Formula, Symmetry, Case, Method, Remark, Result
Zr₃S₄Te₂, P3m1, -, HSE06+D3(BJ), doubtful: it includes the strain energy of another functional's geometry, formation energy -1.55 eV/atom
Cs₂RbAuF₆, Fm3̄m, -, r2SCAN, -, density 5.185 g/cm³; mean distance to the nearest neighbour 2.419 Å; lattice constant a 9.467 Å; mean distance from the Au site to its 6 nearest neighbours 2.124 Å
C₄H₆I₂N₂Zn, Cmcm, -, HSE06+D3(BJ), doubtful, hole mass (harmonic mean over directions) 1.177 m_e
Ca₂SeF₂, P3̄m1, -, HSE06+BSE, -, refractive index at 589 nm with excitons 2.078
Rb₂LaReN₄, I4̄, -, MS-B86bl, -, mean electron effective mass 0.76 m_e
PbCdSe₂, Pmmn, -, r2SCAN+rVV10, -, formation energy -0.56 eV/atom
SrWF6, C2/m, -, PET-MAD-S 1.6 (machine-learned potential), doubtful: it relaxed to a cell whose proportions differ from the given one's by over 8%, lowest optical phonon at the zone centre (negative if imaginary) 65.91 cm⁻¹
Pb₂ZnSnTe₄, P4/mmm, at p = 0.5 GPa, SOGGA, -, density of states within about 0.2 eV of the Fermi level 0.225 states/eV per atom